| Formula | Symmetry | Case | Theory | Remark | Result |
|---|---|---|---|---|---|
| CsY | - | (10-10) film, about 8 Å thick, with Na for the outermost Cs | DFT (LDA) | - | density of states within about 0.2 eV of the Fermi energy 1.412 states/eV per atom |
| AlIn6(100) slab | C2/m | 11.7 Å thick film | DFT (r2SCAN) | - | density of states within about 0.2 eV of the Fermi energy 0.432 states/eV per atom |
| CoCu2(001) slab | I4/mmm | 22.5 Å thick film | DFT (PBE) | - | density of states within about 0.2 eV of the Fermi energy 0.853 states/eV per atom; spin polarization near the Fermi level -61.90 %; maximum local spin moment 1.647 μB |
| Ga3Pt2(0001) slab | P-3m1 | 20.9 Å thick film | DFT (PBEsol) | - | density of states within about 0.2 eV of the Fermi energy 0.227 states/eV per atom |
| AuCuSn2 | - | (10-10)-oriented film, thickness of about 7 Å, with substitution of the outermost Sn by Bi | DFT (PBEsol) | doubtful | density of states within about 0.2 eV of the Fermi energy 0.347 states/eV per atom |
| Al2CaSi2(11-20) slab | P-3m1 | 6.2 Å thick film | DFT (r2SCAN) | - | density of states within about 0.2 eV of the Fermi energy 0.184 states/eV per atom |
| Ge3Pd5Pt | Amm2 | - | vdW-DF-cx | - | density of states within about 0.2 eV of the Fermi energy 0.237 states/eV per atom |
| Cu2NbTi(100) slab | P2/m | 9.6 Å thick film | DFT (r2SCAN) | - | density of states within about 0.2 eV of the Fermi energy 1.000 states/eV per atom |
| Zr2TiN3 | P-3m1 | (10-10) surface, 8.2 Å film | DFT (PBE) | - | density of states within about 0.2 eV of the Fermi energy 0.535 states/eV per atom |
| HfCoNiSi2 | I-4m2 | (100) surface, 7.5 Å film | DFT (r2SCAN) | - | density of states within about 0.2 eV of the Fermi energy 0.655 states/eV per atom |
| CrB | Cmcm | - | DFT (PBEsol) | - | density of states within about 0.2 eV of the Fermi energy 0.673 states/eV per atom; mean Fermi speed 3.388 10⁵ m/s |
| Co | Fm-3m | (111) surface, 18.0 Å film | WC | - | density of states within about 0.2 eV of the Fermi energy 1.070 states/eV per atom; spin polarization near the Fermi level -70.84 %; maximum local spin moment 1.759 μB |
| anti-CdI2-type dititanium oxide(10-10) slab | - | 10.2 Å thick film | DFT (PBEsol) | - | density of states within about 0.2 eV of the Fermi energy 1.199 states/eV per atom |
| CoFe2Ni | P4/mmm | - | DFT (PBE) | - | density of states within about 0.2 eV of the Fermi energy 1.197 states/eV per atom; spin polarization near the Fermi level -73.64 %; maximum local spin moment 2.821 μB; stiffness matrix element C11 182.9 GPa; stiffness matrix element C12 196.0 GPa; stiffness matrix element C13 165.3 GPa |
| C49-titanium disilicide(001) slab | - | 7.1 Å thick film | PW91 | - | density of states within about 0.2 eV of the Fermi energy 0.458 states/eV per atom |
| rhodium metal | - | - | WC | - | density of states within about 0.2 eV of the Fermi energy 1.353 states/eV per atom; mean Fermi speed 5.904 10⁵ m/s |
| L11 NiCu | R-3m | (11-20) surface, 4.9 Å film | DFT (PBEsol) | - | density of states within about 0.2 eV of the Fermi energy 1.300 states/eV per atom; spin polarization near the Fermi level -64.42 %; maximum local spin moment 0.444 μB |
| CGe2Si | P3m1 | - | DFT (r2SCAN) | - | density of states within about 0.2 eV of the Fermi energy 0.141 states/eV per atom |
| Be2NbSi2Y(11-20) slab | P-3m1 | 7.5 Å thick film | DFT (r2SCAN) | - | density of states within about 0.2 eV of the Fermi energy 0.483 states/eV per atom |
| Ni3Pd2PtSi3(010) slab | Amm2 | 5.2 Å thick film | DFT (PBEsol) | - | density of states within about 0.2 eV of the Fermi energy 0.352 states/eV per atom |
| Al4Li5(10-10) slab | P-3m1 | 15.4 Å thick film | DFT (PBEsol) | - | density of states within about 0.2 eV of the Fermi energy 0.272 states/eV per atom |
| AlCu3(001) slab | Pmmn | 4.6 Å thick film | DFT (PBE) | doubtful | density of states within about 0.2 eV of the Fermi energy 0.367 states/eV per atom |
| Al6Cu2Ru(10-10) slab | P-3m1 | 3.5 Å thick film | DFT (r2SCAN) | doubtful | density of states within about 0.2 eV of the Fermi energy 0.428 states/eV per atom |
| CuZr2 | I4/mmm | - | WC | - | density of states within about 0.2 eV of the Fermi energy 0.642 states/eV per atom; mean Fermi speed 3.934 10⁵ m/s |
| HfSnSe2Te2 | Pm | sheet, 1 layer | DFT (LDA) | - | density of states within about 0.2 eV of the Fermi energy 0.209 states/eV per atom |
| Ag2Al2Cu(001) slab | Immm | 13.6 Å thick film | DFT (PBE) | doubtful | density of states within about 0.2 eV of the Fermi energy 0.486 states/eV per atom |
| MoNTi(110) slab | Imma | 7.4 Å thick film | DFT (PBEsol) | - | density of states within about 0.2 eV of the Fermi energy 0.676 states/eV per atom |
| NiSi2 | Fm-3m | (111) surface, 15.6 Å film | LDA (VWN) | - | density of states within about 0.2 eV of the Fermi energy 0.328 states/eV per atom |
| Al6NiPt2Ru3(010) slab | Cmmm | 19.2 Å thick film | DFT (PBEsol) | doubtful | density of states within about 0.2 eV of the Fermi energy 0.367 states/eV per atom |
| CNTi2(110) slab | P4/mmm | 12.9 Å thick film | optB88-vdW | - | density of states within about 0.2 eV of the Fermi energy 0.325 states/eV per atom |
| N2OTi2Zr(110) slab | I4mm | 10.9 Å thick film | BLYP | - | density of states within about 0.2 eV of the Fermi energy 0.453 states/eV per atom |
| B2 nickel monoaluminide(110) slab | Pm-3m | 12.1 Å thick film | DFT (PBE) | - | density of states within about 0.2 eV of the Fermi energy 0.445 states/eV per atom |